Simulation summary

* Mo7CrN8 (space group P3m1), W_Mo defect (site 3 of 3), sublattice concentration 1/14: DFT (PBEsol) energy of substitution 0.30 eV
* In4Ga4PSb7 (space group Pm), Ge_Ga defect (site 1 of 4), sublattice concentration 1/8: DFT (r2SCAN) (remark: doubtful) energy of substitution 1.15 eV